DFT results

[TASK] tetragonal zinc tin oxide (ZnSnO2) (P4_2/m, No. 84): excess of the minimum direct energy gap over Eg (DFT, TASK functional) = 0.33 eV
[TASK] tetragonal LaAgOTe (P4/mmm, No. 123): excess of the minimum direct energy gap over Eg (DFT, TASK functional) = 0.02 eV
[TASK] rhombohedral LiSi2C2 (R-3m, No. 166): excess of the minimum direct energy gap over Eg (DFT, TASK functional) = 1.46 eV
[TASK] rhombohedral Ge3Ir2S3 (R-3, No. 148): excess of the minimum direct energy gap over Eg (DFT, TASK functional) = 0.00 eV